tetragonal V₇Cr [I4/mmm] / r2SCAN (remark: the magnetic order is undecided) / max. atomic moment: 0.53 μB / μ0M: 0.00 T / absolute DOS spin polarization at EF: 0.00 % / energy by which FM order is favored over the best competing order: -1 meV per magnetic atom
hexagonal Sc₂GeN [P6₃/mmc] / PBEsol / calculated bandgap energy: 0.0 eV